Within r2SCAN, the (110) surface of CdGeN2 (I-42d) (3.5 Å film) is found to have an ionization potential (IP) of 5.5 eV.
Within HISS+SOC, the (100) surface of InAl4Sb5 (I-4) (14.8 Å film) is found to have an ionization potential (IP) of 5.1 eV.
A sheet of Sn3Pt2S10 (C2/m) (2 layers) was studied in rVV10, where its ionization potential (IP) equals 6.4 eV.
Within PBEsol, a MgCa2O3(001) slab (Immm) (d_slab = 14.6 Å) is found to have an ionization potential (IP) of 3.4 eV.